low-density a-InGaZnO4 (ρ = 5.53 g/cm³), O atom (bonded to 1 Ga and 2 Zn at 1.84 to 1.96 Å), quenched structure 7, no defects by HSE06 on r2SCAN geometries (remark: such values missed their lab check; a learned potential made the glass) → quadrupole coupling C_Q of ¹⁷O 4.81 MHz